When a superlattice of alternating (001) layers of anatase TiO2 and ZrO2 (3 and 1 cation planes in turn, stress-free, space group C2, the ideal anatase cell's axes a ≤ b) is calculated with PBEsol on r2SCAN+rVV10 geometries (remark: this method missed its lab check; its symmetry isn't settled), the high-frequency dielectric constant along a is 6.14, the ε_∞ along b is 6.14 and the high-frequency dielectric constant along c is 5.57.
We ran PBEsol (partly with r2SCAN force constants) + T-matrix and Boltzmann transport on Fe on C's site in 4H-SiC in P63mc (4H polytype, quasi-cubic (k) C site, charge +2, 2 unpaired electrons, Fe relaxed off the site, no free-carrier scattering, 1e20 defects/cm³) (remark: the same calculation in r2SCAN missed its lab check on dopants that give free carriers; the defect's scattering is probably a little low; leaves out scattering by the defect's spin or reorientation; from a small supercell, whose images affect the defect strongly; rough, as it relaxed to another structure than r2SCAN's; that move may be an artifact of one k-point; sensitive to a small gap between the defect's levels) and found that its avg. phonon-defect relaxation rate 1/τ_def (f = 2 THz) is 2.2 ns⁻¹, its avg. phonon-defect relaxation rate 1/τ_def (f = 3 THz) is 64 ns⁻¹, its avg. phonon-defect relaxation rate 1/τ_def (f = 4 THz) is 120 ns⁻¹, its avg. phonon-defect relaxation rate 1/τ_def (f = 6 THz) is 240 ns⁻¹, its avg. phonon-defect relaxation rate 1/τ_def (f = 8 THz) is 210 ns⁻¹ and its avg. phonon-defect relaxation rate 1/τ_def (f = 12 THz) is 190 ns⁻¹.
We ran r2SCAN+rVV10//rev-vdW-DF2 on CH3CHNCH3 adsorbed on the Ru (10-11) facet (remark: the same calculation in rev-vdW-DF2 missed its lab check) and found that its E_ad (negative = bound) is -2.59 eV and its ΔE_f (vs. CH4(g), NH3(g), H2(g)) is 1.31 eV.
We ran rev-vdW-DF2 with HSE06 band edges on a Br-for-O substitution (Br_O) in B-Ta2O5 (4e site, 2 × Ta at avg. 1.91 Å, all Δμ = 0 vs. the pure elements) (remark: not checked against measurements) and found that its energy of defect formation with the Fermi level at the gap centre is 3.42 eV and its lowest-formation-energy charge state at midgap is 1 e.
We ran r2SCAN+rVV10 on a free-standing (001) film of 6 cation layers cut from polar orthorhombic (Pca21) HfO2 (polar axis c, 1×2 cell, with 2 × (OH⁻ added on the positive face and H⁺ added on the negative face), doped with 1 N for O and 1 F for O per 52 Å² cell, dopants in the outermost cation layer at the polarization's negative face) (remark: not checked against measurements) and found that its solution energy (taking up HF and NH3 and giving off H2O) is 0.161 eV per N.
We ran optB88-vdW//r2SCAN+rVV10 on the reaction SiMe3(NMe2) → SiMe3* + NMe2* (with further changes of bonds; SiMe3(NMe2) = (dimethylamino)trimethylsilane) on hydroxylated h-La2O3(0001) with 10.0 OH nm⁻² (1.20 nm² surface unit cell) (remark: not checked against measurements; other bonds change too; the slab has a lower form; the surface has many forms, and lower ones may exist) and found that its adsorbed-product state energy with respect to the isolated reactants is -1.72 eV.
We ran PBEsol on r2SCAN geometries on slip by 1/6[11-2] on (111) in Cu in Fm-3m (under 3% compressive strain along the plane's normal, counting the work against that constant stress) (remark: not checked against measurements) and found that its unstable SFE with out-of-plane relaxation only is 248 mJ/m² and its generalized stacking fault energy (GSFE) at the end of the slip path, relaxed only normal to the fault plane is 58.6 mJ/m².
When the aqueous oxidation of the Si-Ge bond of Si(GeH3)2(OH)-GeH3 (a cluster model of SiGe) by HO2⁻ (3 further explicit waters, etchant at 1 mol/L, multistep oxidation) is calculated with r2SCAN-D4/SMD//B3LYP-D4 (remark: this method missed its lab check; the change with temperature is unreliable; ωB97M-V's barriers for Ge and SiGe are far above those from measured etch rates), the common logarithm of the transition-state theory (TST) rate per bond per second in 1 molar etchant at 80 °C is 6.4.
We ran ωB97M-V//ωB97X-D3(BJ) on the gas-phase dissociative electron attachment e⁻ + AlMe(NCO) → AlMe + NCO⁻ (remark: not checked against measurements) and found that its thermochemical threshold at 0 K is 0.13 eV.
We ran r2SCAN ΔSCF on an O atom (of a hydroxyl; neighbours Zn at 1.96 Å (which has 4 O), Zn at 2.10 Å (4 O), Zn at 2.20 Å (5 O); H at 0.966 Å; 0.97 Å from the defect) at interstitial H (charge -1; as a hydroxyl; nearest metals Zn at 2.5 Å, Zn at 2.5 Å, Zn at 2.7 Å, Zn at 3.2 Å and Zn at 3.6 Å) in InGaZnO4 in a low-density amorphous state at 5.53 g/cm³ (remark: a learned potential made the glass; it may ionize in a larger cell; metals trap two of the electrons, and in HSE06 such forms are almost never as stable as charge +1; includes a lasting rearrangement of the glass; without the cell's charged background, about 0.2 eV higher per unit of positive charge) and found that its O 1s core-level shift (CLS) from the mean O binding energy in the pristine film is 0.83 eV.
When an adatom of Bi on free-standing monolayer 1T-SnS2 is calculated with rev-vdW-DF2 (remark: a shallow level, mostly set by the cell's size; depends on the cell's size; such values missed their lab check), the E(+/0) - E_VBM is 1.09 eV, the E_CBM - E(+/0) is 0.40 eV and the (+1/0) charge transition level relative to the vacuum level is -5.86 eV.
We ran LAK ΔSCF on r2SCAN geometries on a random atom in amorphous mixed oxide of indium, gallium and zinc in the atomic proportions 4:1:1 (undefected) (remark: not checked against measurements; a learned potential made the glass) and found that its site-averaged In 3d CLS (8 sites, site BE minus mean In BE in the defect-free film) is -0.01 eV, its In 3d BE shift vs. the defect-free film's In mean (lowest of 8 sites) is -0.49 eV, its highest In 3d core-level shift among 8 sites, relative to the mean In 3d binding energy of the defect-free film is 0.39 eV, its intersite spread in the chemical shift of the In 3d photoelectron binding energy (1σ, 8 sites) is 0.25 eV, its site-averaged In 3d CLS in 5-fold oxygen coordination (3 sites, site BE minus mean In BE in the defect-free film) is 0.05 eV and its site-averaged In 3d CLS in 6-fold oxygen coordination (4 sites, site BE minus mean In BE in the defect-free film) is -0.15 eV.
When Y on Li's site in ferroelectric LiTaO3 in R3c is calculated with r2SCAN meta-GGA, the Q_Bader(Y), q = +2 is 2.23 e.
We ran B2GP-PLYP-D3(BJ)//ωB97X-D3(BJ) on dissociative electron ionisation of an isolated ScO(OH) molecule giving neutral Sc(OH), O⁺ and 2 outgoing electrons (remark: not checked against measurements) and found that its thermochemical threshold at 0 K is 20.36 eV.
We ran r2SCAN ΔSCF on a Zn atom (with a share of the trapped electrons; neighbours O at 2.02, 2.05 and 2.07 Å; nearest metal Zn at 2.51 Å; 5.13 Å from the defect) at interstitial H (charge -1; as a hydroxyl; nearest metals Zn at 2.5 Å, Zn at 2.6 Å, Zn at 2.7 Å, Ga at 2.8 Å and Ga at 2.8 Å) in amorphous mixed oxide of indium, gallium and zinc in the atomic proportions 1:3:6 (remark: not checked against measurements; a learned potential made the glass; metals trap two of the electrons, and in HSE06 such forms are almost never as stable as charge +1; without the cell's charged background, about 0.2 eV higher per unit of positive charge) and found that its Zn 2p core-level shift (CLS) from the mean Zn binding energy in the pristine film is 0.17 eV.
When a Zn atom (bonded to 4 O at 1.94 to 2.12 Å) in amorphous mixed oxide of indium, gallium and zinc in the atomic proportions 3:1:2 (sample 4, generated by quenching, no defect introduced) is calculated with r2SCAN meta-GGA (remark: such values missed their lab check; a learned potential made the glass), the C_Q(⁶⁷Zn) is 18.0 MHz and the quadrupole asymmetry parameter η is 0.78.
When the vacancy-N pair (V_O–N_O) in m-ZrO2 (charge -1, on the O site with 4 Zr at 2.15 to 2.27 Å, atom: O with 3 Zr at 2.03 to 2.17 Å and 1 N at 2.58 Å, 2.6 Å from the defect) is calculated with PBEsol ΔSCF on r2SCAN geometries (remark: such values missed their lab check), the ΔE_B(O 1s) relative to the same site in the perfect lattice is -0.35 eV and the O 1s XPS chemical shift vs. the mean of all oxygen sites in the defect-free crystal is -0.58 eV.
When N_O in the Mo(110)/a-Al2O3/Mo(110) stack (4.9 angstrom from the electrode's outer atomic plane at interface no. 1, inside non-crystalline Al2O3, bonding partners 3 Al, 8.9×10¹³ per square centimetre) is calculated with r2SCAN meta-GGA (remark: one site in one model; includes a wider rearrangement of the stack; not checked against measurements), the E_form (E_F = electrode Fermi level, μ referenced to molecular N2 and O2) is 3.81 eV.
When solid Ti(C4H12AsClN2)(NMe2)Cl3 (C4H12AsClN2 has SMILES CN(C)[As](Cl)N(C)C) (molecular crystal, space group P21/c, 4 formula units per primitive cell) is calculated with rev-vdW-DF2, the mean bond length ⟨d(Ti–Cl)⟩ is 2.337 angstrom, the mean bond length ⟨d(Ti–N)⟩ is 2.216 angstrom, the mean bond length ⟨d(Ti–As)⟩ is 3.149 angstrom, the intermolecular d_min(Cl···H) is 2.70 angstrom, the intermolecular d_min(As···Cl) is 3.49 angstrom and the intermolecular d_min(C···H) is 2.79 angstrom.
We ran HISS on an O vacancy with added H near the interface of amorphous SiO2 on amorphous InGaZnO4 (0.7 Å into the amorphous InGaZnO4 from interface 2) (remark: one site in one model; the glass itself may hold the carrier; the passivant doesn't stay bonded at the defect; includes a wider rearrangement of the stack; its depth differs with its charge; the same calculation in HSE06 missed its lab check) and found that its ε(+3/+1) − E_VBM, a-InGaZnO4 is 3.51 eV.
When dissociative electron ionisation of an isolated BO(OH) molecule into B(OH)⁺, atomic oxygen and 2 outgoing electrons is calculated with r2SCAN-D4//ωB97X-D3(BJ) (remark: not checked against measurements), the thermochemical threshold at 0 K is 17.21 eV.
When a Si-for-Sr substitution (Si_Sr) in cubic SrTiO3 in No. 221 (chemical potentials referenced to the elemental phases) is calculated with HSE06 hybrid DFT (remark: the perfect host is probably unstable at 0 K; not checked against measurements), the energy of defect formation with the Fermi level at the gap centre is 1.67 eV, the lowest-formation-energy charge state at midgap is 2 e, the E_form at the VBM (q = +2) is -1.66 eV and the E_form at the VBM (q = 0) is 4.84 eV.
When rock salt-type AlN:Ga (66.7% of cations) (zero stress, one Ga32Al16N48 special quasirandom structure (SQS)) is calculated with r2SCAN+rVV10, the average Bader charge of Al is 2.53 e, the average Bader charge of Ga is 1.78 e and the average Bader charge of N is -2.03 e.
When gaseous Ir(OAc)2 (name: bis(acetato)iridium) is calculated with ωB97X-D3(BJ), the zero-point energy is 2.837 eV.